DFT results

Formula & System & Functional & Remark & Result \\
\hline
exit-channel complex of the gas-phase PtHCl(CO)2 + AlH3 → PtH2(CO)2 + AlH2Cl ligand exchange & singlet & ωB97X-D3(BJ) & - & entropy relative to the separated reactants at 298 K and 1 bar -154.0 J/(mol K); r(Pt–Al) for the extra bond linking the two reactants 2.49 Å; MBO of the extra Pt–Al bond between the two reactants 0.44; r(Pt–H) for the extra bond linking the two reactants 1.76 Å; MBO of the extra Pt–H bond between the two reactants 0.45; overall charge on the first reactant's atoms by Hirshfeld (stockholder) partitioning 0.02 e \\
product complex of the gas-phase ligand exchange WH2Cp2 + TiCl4 → WHCp2Cl + TiHCl3 & singlet & ωB97X-D3(BJ) & - & entropy relative to the separated reactants at 298 K and 1 bar -170.0 J/(mol K); r(W–Ti) for the extra bond linking the two reactants 3.35 Å; MBO of the extra W–Ti bond between the two reactants 0.22; r(H–Ti) for the extra bond linking the two reactants 2.15 Å; MBO of the extra H–Ti bond between the two reactants 0.16; overall charge on the first reactant's atoms by Hirshfeld (stockholder) partitioning 0.45 e \\
the reactant complex of the gas-phase insertion SiH(N(CH3)2)3 + SiF2 → CH3N(CH3)Si(N(CH3)2)(SiHF2)N(CH3)CH3 & singlet & ωB97X-D3(BJ) & - & entropy relative to the separated reactants at 298 K and 1 bar -187.4 J/(mol K); r(N–Si) for the extra bond linking the two reactants 2.13 Å; MBO of the extra N–Si bond between the two reactants 0.48; overall charge on the first reactant's atoms by Hirshfeld (stockholder) partitioning 0.29 e \\
gas-phase RhHF5···AlH3 adduct formed prior to ligand exchange to RhH2F4 and AlH2F & quartet & ωB97X-D3(BJ) & a species has a lower, rearranged form & entropy relative to the separated reactants at 298 K and 1 bar -149.8 J/(mol K) \\
the reactant complex of the gas-phase abstraction Ta((CH3)3CN)(N(CH3)2)3 + CH3 → Ta(CH3C(CH2)(CH3)N)(N(CH3)2)3 + CH4 & doublet & ωB97X-D3(BJ) & - & entropy relative to the separated reactants at 298 K and 1 bar -90.9 J/(mol K); overall charge on the first reactant's atoms by Hirshfeld (stockholder) partitioning -0.01 e; fragment spin population of reactant 1 0.04 \\
the reactant complex of the gas-phase ligand exchange RuF5 + TiCl4 → RuClF4 + TiCl3F & quartet & ωB97X-D3(BJ) & - & entropy relative to the separated reactants at 298 K and 1 bar -136.0 J/(mol K); overall charge on the first reactant's atoms by Hirshfeld (stockholder) partitioning 0.03 e; fragment spin population of reactant 1 3.00 \\
product complex of the gas-phase reaction Mo(N(CH3)2)4 + Si(NH2)4 → Mo(NHSi(NH2)3)(N(CH3)2)3 + HN(CH3)2 & singlet; second reactant: a molecular model of an amino group; surface modeled: silicon nitride & ωB97X-D3(BJ) & - & entropy relative to the separated reactants at 298 K and 1 bar -172.5 J/(mol K); r(Mo–N) for the extra bond linking the two reactants 2.34 Å; MBO of the extra Mo–N bond between the two reactants 0.38; overall charge on the first reactant's atoms by Hirshfeld (stockholder) partitioning 0.04 e \\
intermediate of the gas-phase ligand exchange Ni(acac)2 + SiH3N(CH3)2 → Ni(N(CH3)2)(acac) + SiH3OC(CH3)(CHC(CH3)(O)) & triplet, with both the old and the new bonds; acac: acetylacetonate & ωB97X-D3(BJ) & a ground state's spin is unsure & entropy relative to the separated reactants at 298 K and 1 bar -216.5 J/(mol K) \\
intermediate of the gas-phase ligand exchange Ir(hfac)(CO)2 + BH3 → IrH(CO)2 + BH2OC(CF3)(CHC(CF3)(O)) & singlet, with both the old and the new bonds; hfac: hexafluoroacetylacetonate & ωB97X-D3(BJ) & - & entropy relative to the separated reactants at 298 K and 1 bar -136.4 J/(mol K); r(Ir–B) for the extra bond linking the two reactants 2.31 Å; MBO of the extra Ir–B bond between the two reactants 0.18; r(Ir–H) for the extra bond linking the two reactants 1.92 Å; MBO of the extra Ir–H bond between the two reactants 0.25; overall charge on the first reactant's atoms by Hirshfeld (stockholder) partitioning 0.14 e \\
the reactant complex of the gas-phase ligand exchange Co(acac)2 + BCl3 → Co(acac)Cl + BCl2OC(CH3)(CHC(CH3)(O)) & quartet; acac: acetylacetonate & ωB97X-D3(BJ) & - & entropy relative to the separated reactants at 298 K and 1 bar -149.5 J/(mol K); overall charge on the first reactant's atoms by Hirshfeld (stockholder) partitioning 0.00 e; fragment spin population of reactant 1 3.00 \\
the reactant complex of the gas-phase protolysis Rh(EtCp)(cod) + HCl → Rh(cod)Cl + EtCpH & singlet; EtCpH: 1-ethylcyclopentadiene, cod: 1,5-cyclooctadiene & ωB97X-D3(BJ) & - & entropy relative to the separated reactants at 298 K and 1 bar -137.5 J/(mol K); overall charge on the first reactant's atoms by Hirshfeld (stockholder) partitioning 0.04 e \\
exit-channel complex of the gas-phase MoF5 + TiCl4 → MoClF4 + TiCl3F ligand exchange & doublet & ωB97X-D3(BJ) & - & entropy relative to the separated reactants at 298 K and 1 bar -170.6 J/(mol K); overall charge on the first reactant's atoms by Hirshfeld (stockholder) partitioning -0.03 e; fragment spin population of reactant 1 0.97 \\
gas-phase product complex Sb(N(CH3)2)2I·HN(CH3)2 from the protonolysis Sb(N(CH3)2)3 + HI & singlet & ωB97X-D3(BJ) & - & entropy relative to the separated reactants at 298 K and 1 bar -133.8 J/(mol K); overall charge on the first reactant's atoms by Hirshfeld (stockholder) partitioning 0.07 e \\
reactant adduct in the vapor-phase protolysis step BCl2NH2 + NH3 → BCl(NH2)2 + HCl & singlet & ωB97X-D3(BJ) & - & entropy relative to the separated reactants at 298 K and 1 bar -144.0 J/(mol K); overall charge on the first reactant's atoms by Hirshfeld (stockholder) partitioning -0.40 e \\
the reactant complex of the gas-phase protolysis ScBr3 + CH3CH(CH3)OH → Sc(CH3CH(CH3)O)Br2 + HBr & singlet & ωB97X-D3(BJ) & - & entropy relative to the separated reactants at 298 K and 1 bar -166.7 J/(mol K); overall charge on the first reactant's atoms by Hirshfeld (stockholder) partitioning -0.32 e \\
reactant complex of the gas-phase abstraction Cu(dmap)2 + OH → Cu(CH3N(CH2)CH2CH(CH3)O)(dmap) + H2O & singlet; dmap: 1-dimethylamino-2-propoxide & ωB97X-D3(BJ) & - & entropy relative to the separated reactants at 298 K and 1 bar -161.3 J/(mol K); r(Cu–O) for the extra bond linking the two reactants 1.79 Å; MBO of the extra Cu–O bond between the two reactants 1.05; overall charge on the first reactant's atoms by Hirshfeld (stockholder) partitioning 0.28 e \\